First-principles data

FrRbVS3 (francium rubidium vanadium sulfide) in No. 12; r2SCAN+rVV10; effective mass of electrons 4.10 m_e
Tl2PbHfCl8 in P2/m; r2SCAN+rVV10; average Bader volume per Tl atom 32.5 Å³; average Bader volume per Pb atom 25.2 Å³; average Bader volume per Hf atom 11.5 Å³; average Bader volume per Cl atom 32.9 Å³
MgNi2O4 (magnesium nickel oxide) in No. 8; r2SCAN+U; volume 9.9 Å³ per atom
Fr4Pb3F10 (francium lead fluoride) in No. 139; DFT (r2SCAN); energy above hull (E_hull) 1 meV per atom; density ρ 6.93 g/cc; DFT+SOC formation energy -2.622 eV/atom